DFT results

| crystal | space group | theory | result |
|---|---|---|---|
| Li4Sr3Ge2N6 | C2/m | r²SCAN | Fröhlich α (electrons) 1.63; e⁻ polaron binding energy 79 meV; conduction-band polaron mass 0.48 m_e; valence-band Fröhlich constant 3.02; hole polaron binding energy 149 meV; polaron-renormalised hole mass 2.3 m_e |
| La4V5Si4O22 | P-1 | HSE06 | ion-clamped dielectric constant 4.65; refractive index 2.16; birefringence Δn 0.335; below-bandgap Fresnel reflectance 0.134; electronic dipole polarizability 54.6 Å³ per formula unit |